DFT results

compound, symmetry, case, method, volume [Å³ per atom]
tetragonal zinc indium gallium telluride (ZnInGaTe₄), I-4, -, r2SCAN meta-GGA, 32
CdI2-type VI2, P-3m1, -, BEEF-vdW, 35
AuAg3, I4/mmm, -1% biaxial strain in the (001) plane, HSE06 hybrid DFT, 18
tetragonal Cd₄SeTe₃, P4/mmm, -, SevenNet-0 (machine-learned potential), 28